Zr3Ti2NbSn2Pb (space group Amm2) was studied in PET-OMat-S (machine-learned potential), where its V/N equals 21 Å3/atom. Within DFT-r2SCAN, Ta5NbSi4 (space group P4/m) is found to have a V/N of 16 Å3/atom. Within r²SCAN+D3(BJ)-ATM+SOC, HfNbPd (space group P4/nmm) is found to have a V/N of 18 Å3/atom. Cd3Se2Te (space group Imm2) was studied in DFT-r2SCAN, where its V/N equals 31 Å3/atom.